Computed values

compound  space group  case  method  theoretical smallest direct gap [eV]  lab value
tetragonal CdTeMoO$_6$  P$\bar{4}$2$_1$m  sheet, 1 layer  HSE06@PBE  4.784  bulk CdTeMoO6 (tetragonal, P-421m): band gap = 3.59 eV
rhombohedral BiSbS$_3$  R3m  -  PBE0@PBE  1.315  -
orthorhombic indium monochloride (InCl)  Cmcm  (001) surface plane, 11.3 Å film  HSE06@PBE  2.491  -
rhombohedral In$_2$PAs  R3m  -  HSE06  0.771  -